- HfNbS4 in P-3m1, neutral vacant hafnium site, supercell of 24 atoms: r2SCAN+D3(BJ) average outward displacement of the defect's nearest neighbors 0.028 Å, maximum change in position of a host atom 0.037 Å
- PtPd3Ge4 in Pm, neutral Ge-on-Pt antisite, 32-atom cell: DFT (r2SCAN) electronic DOS in a window of about ±0.4 eV centered on the Fermi energy 0.324 states/eV per atom
- bismuth antimonide, film with its surfaces parallel to the (11-20) planes, ca. 9 Å thick, outermost antimony exchanged for lead: DFT (PBE) E_vac − EF 3.80 eV
- Sn2GeSi in Fmm2: DFT (r2SCAN) electronic DOS in a window of about ±0.2 eV centered on the Fermi energy 0.337 states/eV per atom, mean Fermi velocity ⟨vF⟩ 9.683 10⁵ m/s
- CoFeNi(100) surface in I4mm, 6.1 Å thick film: DFT-LDA magnetization M 1.70 μB per atom
- BInP2 in R3m, substitutional lead impurity at the indium site, on 1 of 7 sublattice sites: DFT (PBE) cell parameter a 3.667 Å, c 19.18 Å, mean dopant-site bond length (CN = 4) 2.594 Å, atomic volume change ΔΩ/Ω0 0.637 %
- cadmium(II) selenide, film with its surfaces parallel to the (10-10) planes, ca. 11 Å thick, outermost selenium exchanged for tellurium: hybrid DFT (HSE06) computed minimum direct band gap 1.575 eV
- Ni5Pd(001) surface in P2/m, 6.1 Å thick film: DFT (r2SCAN) electronic DOS in a window of about ±0.2 eV centered on the Fermi energy 1.050 states/eV per atom, spin polarization P close to the Fermi level -74.64 %, largest atomic spin magnetic moment 0.880 μB
- CHf5N5Zr in Cm: DFT (r2SCAN) mass per unit volume 12.56 g/cc, average nearest-neighbor distance 2.245 Å, cell parameter a 14.02 Å, b-axis length 3.214 Å, c 6.426 Å, conventional unit cell angle β 103.3 deg
- ordered Al0.2Sc0.8N(100) surface in I4/m, 13.9 Å thick film: hybrid DFT (HSE06) electron affinity χ 2.68 eV
- ordered Sn0.25Si0.75(11-20) surface in P3m1, H-capped slab of thickness 4.1 Å: HSE03 computed band gap 3.22 eV
- Zr2Ta5C7 in C2/m, B substituting for C (site 3 of 4), 1 in 21: DFT (PBE) ΔE_sub 0.00 eV
- silver tetrafluoroaurate in I4/mcm, neutral silver-on-gold antisite defect, 24-atom cell, chemical potentials of the pure elements: SevenNet-l3i5 (machine-learned potential) energy of formation 0.08 eV
- wurtzite magnesium telluride(10-10) surface in P6_3mc, 12.0 Å thick film: MACE-MPA-0 (machine-learned potential) surface energy σ 0.28 J/m²
- TaSi2, (001) film, about 8 Å thick, with Ge for the outermost Si: PBE+SOC Fermi-level density of states 0.610 states/eV per atom
- hexagonal zinc monoselenide, neutral interstitial zinc, supercell of 36 atoms, under selenium-rich conditions: SevenNet-0 (machine-learned potential) energy of formation 2.93 eV